DFT results

amorphous SiO2 with 4.1 OH per nm², band of the Si-O stretch of O bonded to Hf and Si (mixed with the C-C stretch of CH3 bonded to C; the higher in wavenumber of 2 such; one mode per cell) at the reacting site before the step (O)2Hf(NEtMe)2* + H2O → (O)2Hf(NEtMe)(OH)* + HNEtMe (earlier: Hf(NEtMe)4 binds at O-H and loses NEtMe as HNEtMe, then the grafted group loses NEtMe as HNEtMe to another O-H), 1.5 nm² cell by DFT (PBEsol) (remark: one small patch, and a learned potential made the glass) => mean length of the bonds involved in the stretch 1.610 Å